Simulation summary

With r2SCAN+rVV10, we obtain for C14H32Cl8Fe2N4O6 (space group P-1, no. 2) an E_f of -0.5 eV/atom.
With r²SCAN, we obtain for C1 Ge6 Ti10 (space group P-31m, no. 162) an E_f of -0.8 eV/atom.